1. cubic Y2O3 in Ia-3, Zr on Y's site, charge 0, spin 1/2, on the Y site with 6 O at a mean 2.28 Å, about C3 symmetry, nucleus: Y with 6 O at 2.25 to 2.32 Å, 3.5 Å from the atom with the most spin, mean of 3 alike: r2SCAN on HSE06 geometries (remark: hardly checked against measurements for such a metal; the isotropic part lacks core polarization) isotropic hyperfine constant a of yttrium-89 -3.38 MHz, anisotropic ⁸⁹Y hyperfine parameter b (A∥ = a + 2b) -0.09 MHz